monoclinic zirconium(IV) oxide (No. 14), Mn-for-Zr substitution, charge 0, spin 3/2, about C1 symmetry, nucleus: O with 1 Mn at 1.84 Å and 2 Zr at 2.10 to 2.18 Å, 1.84 Å from the atom with the most spin
functional: r2SCAN on HSE06 geometries
eQV_zz/h at the ¹⁷O nucleus: -4.38 MHz
Voronoi atomic spin population ρ: 0.043 electrons

alpha-Al2O3 (R-3c), Os on Al's site, charge +1, spin 1, about C1 symmetry, nucleus: O with 3 Al at 1.88 to 2.07 Å and 1 Os at 2.00 Å, 2.0 Å from the atom with the most spin
functional: r2SCAN on HSE06 geometries
remark: not fully relaxed
eQV_zz/h at the ¹⁷O nucleus: -3.12 MHz
Voronoi atomic spin population ρ: 0.055 electrons